Calculated properties

formula	symmetry	theory	mean separation ⟨d⟩ between antimony and its 6 closest neighbors [Å]	mean separation ⟨d⟩ between niobium and its 6 closest neighbors [Å]
Nb3SbO10	Cm	DFT-PBEsol	1.999	2.007